First-principles data

When MnPd2Cu3 (Fddd) is calculated with DFT (r2SCAN), the smallest copper–copper separation d_min is 2.52 angstrom, the nearest-neighbour bond length d(Mn–Pd) is 2.62 angstrom and the nearest-neighbour bond length d(Pd–Cu) is 2.62 angstrom.